- Li4Cr5Ti3O16 [Cm]: r2SCAN+U, at 300 K with vibrations vibrationally corrected r²SCAN+U equilibrium volume at room temperature 10.01 Å³ per atom